{"compound": "adsorbed cyclo-CH2CH2CHCHCH2CHCHCH on the (111) surface of copper", "method": "rev-vdW-DF2", "smallest bond length between C of the adsorbate and Cu of the surface [Å]": 2.11, "maximum C-C bond length within the adsorbate [Å]": 1.54}